Calculated properties

1. Hg2Cd4S3Se3 (P3m1): SevenNet-0 (machine-learned potential) E_form -0.47 eV atom⁻¹
2. HfNbGaC (P-3m1): SevenNet-l3i5 (machine-learned potential) lowest ω_opt(Γ) (< 0 if imaginary) 56.32 cm-1